BEEF-vdW run on Sc8CS4 (R-3m), neutral Ar interstitial, 26-atom cell, from the pure elements (remark: doubtful: it includes the strain energy of another functional's geometry) finished: defect formation energy = 4.29 eV
DFT (LDA) run on stannite Cu2ZnGeS4 (I-42m, #121), Mo_Zn, 1-in-5 replacement (remark: doubtful: the moment doesn't fit the electron count, so bands are partly filled on this k-mesh) finished: net μ_spin per cell = 1.73 μB, largest atomic spin magnetic moment = 0.929 μB
DFT-PBEsol run on LaScO3 (001) surface (P2_1/m, #11), 12.8 Å thin film finished: electron affinity (EA) = 1.81 eV
DFT-PBEsol run on Zr2Zn3 (001) surface (Cmcm, #63), 4.2 Å thin film finished: surface energy γ = 1.63 J/m^2
rev-vdW-DF2 run on NbW (110) surface (Amm2, #38), 8.3 Å thin film (remark: doubtful: it includes the strain energy of another functional's geometry) finished: surface energy γ = 3.33 J/m^2
hybrid DFT (HSE06) run on ordered ZnSe0.5Te0.5 (I-42d, #122) finished: average volume per atom = 26.0 Å^3/atom
DFT (LDA) run on ordered Ta0.5Nb0.5N (100) surface (Imm2, #44), 8.7 Å thin film (remark: doubtful: it includes the strain energy of another functional's geometry) finished: surface energy γ = 3.76 J/m^2
PET-OMat-S (machine-learned potential) run on KErTe2 (11-20) surface (R-3m, #166), 4.4 Å thin film finished: surface energy γ = 0.28 J/m^2